First-principles data

r²SCAN predicts that bulk ZnSe (F-43m) in which 1.56% of the zinc sites are occupied by gallium (impurity density 3.4×10²⁰ cm⁻³) (non-SOC calculation, ordered array of neutral impurities, host at its undoped r2SCAN lattice constants) (remark: not checked against measurements) has an energy of the lowest split conduction-band-edge level in the doped crystal relative to the undoped edge of -0.100 eV, a spectral weight of the lowest level of the split conduction band edge of 90 %, a change in energy on doping of the second-lowest level arising from the conduction band edge splitting of 0.559 eV and a spectral weight of the second-lowest CBM-derived level of 9 %. HSE06 on r2SCAN geometries predicts that Bi-doped β-Ga2O3 (C2/m, 8.33% of Ga sites substituted, 3.2×10²¹ cm⁻³) (dopants: neutral and periodic, site neighbors: 6 O, lattice: undoped r2SCAN, SOC: off) (remark: not checked against measurements; the conduction band edge is ill-defined) has an energy of the lowest split conduction-band-edge level in the doped crystal relative to the undoped edge of -3.012 eV, a spectral weight of the lowest level of the split conduction band edge of 33 %, a change in energy on doping of the second-lowest level arising from the conduction band edge splitting of 0.715 eV and a spectral weight of the second-lowest CBM-derived level of 62 %. r²SCAN predicts that 4H-SiC (P63mc) doped with cadmium to 3.0×10²¹ cm⁻³ (6.25% of the silicon sites) (dopants: neutral and periodic, site: hexagonal, neighbors: 4 C, lattice: undoped r2SCAN, site symmetry: 3m, SOC: off) (remark: not checked against measurements; another form is close in energy, and other methods may prefer it; the conduction band edge is ill-defined) has a doping-induced shift of the lowest level of the split conduction band edge (minority spin) of -0.011 eV, a spectral weight w of the lowest-lying sublevel of the minority-spin conduction-band edge of 21 %, a doping-induced shift of the second-lowest level of the split conduction band edge (minority spin) of 0.186 eV, a spectral weight of the 2nd-lowest sublevel of the split CB edge for minority spin of 24 %, a doping-induced energy shift of the 3rd-lowest sublevel of the split conduction band edge, minority spin of 0.584 eV and a minority-spin spectral weight of the third-lowest split conduction-band-edge level of 32 %. LAK on r2SCAN geometries gives diamond (Fd-3m structure) in which antimony substitutes for 1.56% of the carbon atoms (2.8×10²¹ impurities per cubic centimeter) (non-SOC calculation, ordered array of neutral impurities, host at its undoped r2SCAN lattice constants) (remark: not checked against measurements) an energy of the lowest split conduction-band-edge level in the doped crystal relative to the undoped edge of -0.326 eV, a spectral weight of the lowest level of the split conduction band edge of 48 %, a change in energy on doping of the second-lowest level arising from the conduction band edge splitting of -0.064 eV and a spectral weight of the second-lowest CBM-derived level of 46 %. TASK on r2SCAN+rVV10 geometries gives Os-doped 2H-MoS2 (P63/mmc) with 4.17% of Mo sites substituted (7.7×10²⁰ cm⁻³) (bulk layered crystal, periodic neutral dopants, undoped r2SCAN+rVV10 lattice, site symmetry mm2, no SOC) (remark: not checked against measurements) an energy of the lowest split conduction-band-edge level in the doped crystal relative to the undoped edge of -0.271 eV, a spectral weight of the lowest level of the split conduction band edge of 11 %, a change in energy on doping of the second-lowest level arising from the conduction band edge splitting of -0.018 eV, a spectral weight of the second-lowest CBM-derived level of 65 %, a doping-induced shift of the third-lowest sublevel of the split conduction band edge of 0.207 eV and a third-lowest split CB-edge level spectral weight of 9 %. LAK on r2SCAN geometries gives silicon-doped InAlP2 (P-4m2) containing 3.4×10²⁰ cm⁻³ of substitutional Si_In (3.12% of that sublattice) (periodically doped ordered alloy, neutral impurities, r2SCAN cell parameters from before doping, excluding SOC) (remark: not checked against measurements) an energy of the lowest split conduction-band-edge level in the doped crystal relative to the undoped edge of -0.076 eV, a spectral weight of the lowest level of the split conduction band edge of 89 %, a change in energy on doping of the second-lowest level arising from the conduction band edge splitting of 0.440 eV and a spectral weight of the second-lowest CBM-derived level of 9 %. TASK on r2SCAN geometries predicts that heavily doped InGaZnO4 (R3m) in which 3.1×10²¹ antimony atoms per cm³ replace 25% of the gallium atoms (Ga/Zn layer-ordered crystal, periodic neutral dopants on C_s sites, pristine r2SCAN cell, no SOC) (remark: not checked against measurements) has an energy of the lowest split conduction-band-edge level in the doped crystal relative to the undoped edge of -3.046 eV, a spectral weight of the lowest level of the split conduction band edge of 7 %, a change in energy on doping of the second-lowest level arising from the conduction band edge splitting of 0.819 eV and a spectral weight of the second-lowest CBM-derived level of 69 %. TASK on r2SCAN+rVV10 geometries gives γ-InSe (R3m) with Sn on 3.12% of the In sites (5.3×10²⁰ cm⁻³) (bulk layered crystal, periodic array of neutral dopants, site beside 3 Se and 1 In (in its layer's upper half, along z), at the undoped r2SCAN+rVV10 lattice, site symmetry m, no spin-orbit coupling) (remark: not checked against measurements; another form is close in energy, and other methods may prefer it; the conduction band edge is ill-defined) a doping-induced shift of the lowest level of the split conduction band edge (minority spin) of -0.169 eV, a spectral weight w of the lowest-lying sublevel of the minority-spin conduction-band edge of 73 %, a doping-induced shift of the second-lowest level of the split conduction band edge (minority spin) of 0.287 eV and a spectral weight of the 2nd-lowest sublevel of the split CB edge for minority spin of 24 %.